cubic cesium hexachlororhenate (Fm-3m)
functional: PBEsol
cell length a: 10.21 Å
expt.: a = 10.26 Å (K2PtCl6 type)

rock-salt magnesium sulfide, point defect Se_S, 1 in 27
functional: r2SCAN
cell length a: 5.214 Å
⟨d_NN⟩ (dopant site, 6-fold coordination): 2.662 Å
relative change in mean atomic volume: 0.598 %

rhombohedral zinc tin nitride (R3m)
functional: PBE
cell length a: 3.425 Å
lattice constant c: 16.63 Å
ρ_calc: 6.255 g/cc
avg. NN distance r_NN: 2.065 Å
shortest interatomic distance: 2.036 Å

trigonal HgCdSTe (P3m1)
functional: PBEsol
cell length a: 4.355 Å
lattice constant c: 7.167 Å
ρ_calc: 6.667 g/cc
avg. NN distance r_NN: 2.614 Å
shortest interatomic distance: 2.547 Å

orthorhombic TaMo (Cmmm)
functional: PBE
cell length a: 3.235 Å
lattice parameter b: 4.657 Å
lattice constant c: 4.476 Å

hexagonal InAlO3 (P6_3/mmc)
functional: PBEsol
cell length a: 3.252 Å
lattice constant c: 11.88 Å

tetragonal InAl4 (I4/mmm)
functional: PBE
cell length a: 2.968 Å
lattice constant c: 21.21 Å

trigonal SrMn2As2 (P-3m1), point defect Al_As, 1 in 12
functional: PBEsol
remark: not the ground state
cell length a: 3.958 Å
lattice constant c: 7.300 Å
⟨d_NN⟩ (dopant site, 4-fold coordination): 2.460 Å
relative change in mean atomic volume: 0.899 %

orthorhombic Mo3ReS8 (Pmm2)
functional: PBE+D3(BJ)
cell length a: 3.134 Å
lattice parameter b: 12.05 Å
lattice constant c: 5.452 Å

rhombohedral zinc metasilicate (R32), point defect Al_Si, 1 in 8
functional: PBEsol
cell length a: 4.919 Å
lattice constant c: 12.84 Å
⟨d_NN⟩ (dopant site, 6-fold coordination): 1.919 Å
relative change in mean atomic volume: 0.663 %

tetragonal MoGeSi (I4mm)
functional: PBEsol
cell length a: 3.242 Å
lattice constant c: 8.002 Å

monoclinic PbSn2O3 (P2_1/m)
functional: PBE+D3(BJ)
cell length a: 4.842 Å
lattice parameter b: 3.906 Å
lattice constant c: 11.70 Å